DFT results

Q: What does DFT-r2SCAN give for CuSc2AsS2 [R3m]?
A: The modulus of elasticity in shear is 46 GPa and the elastic modulus is 117 GPa.